Calculated properties

1. TbLuBr3 (Pbam): r2SCAN+rVV10 shear modulus 13 GPa, Young's modulus 31 GPa
2. LiCa2Ni2 (R-3m): r²SCAN shear modulus 13 GPa, Young's modulus 33 GPa
3. Ta2Nb3C4 (C2/m): r²SCAN shear modulus 169 GPa, Young's modulus 418 GPa
4. MnAuO2 (C2/m): GGA-PBEsol shear modulus 43 GPa, Young's modulus 117 GPa
5. NaTiTa2N4 (R-3m): r²SCAN shear modulus 122 GPa, Young's modulus 303 GPa
6. Y4Ir3TaO14 (R-3m): r²SCAN shear modulus 101 GPa, Young's modulus 261 GPa
7. CdBeS2 (I-42d): r²SCAN shear modulus 35 GPa, Young's modulus 91 GPa
8. PbBe4HfO7 (P63mc): r²SCAN shear modulus 113 GPa, Young's modulus 284 GPa
9. CaGeF6 (R-3): r²SCAN shear modulus 18 GPa, Young's modulus 36 GPa
10. LiFe2Ir4Ga (Pmm2): r²SCAN shear modulus 107 GPa, Young's modulus 277 GPa
11. Sc2MoSi2 (P4/mbm): GGA-PBEsol shear modulus 93 GPa, Young's modulus 226 GPa
12. beta-NaVO3 (Pnma): r²SCAN shear modulus 23 GPa, Young's modulus 57 GPa
13. Mo2GeB2 (Pmmn): r²SCAN shear modulus 130 GPa, Young's modulus 323 GPa
14. Al2SnS4 (Pnna): r2SCAN+rVV10 shear modulus 21 GPa, Young's modulus 49 GPa
15. CsRuIrAs2 (I-4m2): r²SCAN shear modulus 32 GPa, Young's modulus 81 GPa
16. RhCu3H (P3m1): r²SCAN shear modulus 64 GPa, Young's modulus 170 GPa
17. Ba2Sr2Ca2H7Cl4F (Pmm2): r²SCAN shear modulus 25 GPa, Young's modulus 64 GPa
18. NaTaW3S8 (P6_3/mmc): r²SCAN shear modulus 29 GPa, Young's modulus 72 GPa
19. Cs2Li6HfTe6 (R-3): r2SCAN+rVV10 shear modulus 8 GPa, Young's modulus 21 GPa
20. NaFeTiO4 (Pmc2_1): r2SCAN+U shear modulus 85 GPa, Young's modulus 215 GPa
21. GdAgHg22Cd8S32 (P-42m): r2SCAN+rVV10 shear modulus 13 GPa, Young's modulus 36 GPa
22. MnPtGe (P-62m): r²SCAN shear modulus 43 GPa, Young's modulus 118 GPa
23. Cs2GeCl4 (P2_12_12): r2SCAN+rVV10 shear modulus 6 GPa, Young's modulus 15 GPa
24. LiAlSn2F12 (P-1): r²SCAN shear modulus 34 GPa, Young's modulus 72 GPa
25. Li2SrGeS4 (I-42m): r²SCAN shear modulus 25 GPa, Young's modulus 64 GPa
26. MgNiGe2O6 (C2/c): r²SCAN shear modulus 71 GPa, Young's modulus 182 GPa
27. MgSiO3 (C2/m): GGA-PBEsol shear modulus 84 GPa, Young's modulus 208 GPa [experiment: MgSiO3 (perovskite, Pnma): shear modulus = 184.2 GPa (298 K, Voigt-Reuss-Hill average); MgSiO3 (phase not stated): Young's modulus = 90 GPa (ceramic)]
28. Pd5Sb (Cmmm): r²SCAN shear modulus 43 GPa, Young's modulus 120 GPa
29. Mg4N2Se (Fd-3m): r2SCAN+rVV10 shear modulus 46 GPa, Young's modulus 119 GPa
30. Mg3ZnIn8S16 (P-4m2): r2SCAN+rVV10 shear modulus 28 GPa, Young's modulus 76 GPa
31. Ca2PbZrSi2O10 (P-1): r²SCAN shear modulus 63 GPa, Young's modulus 161 GPa
32. Ta2Nb3Ni17TlSb2 (P4/mmm): r²SCAN shear modulus 46 GPa, Young's modulus 121 GPa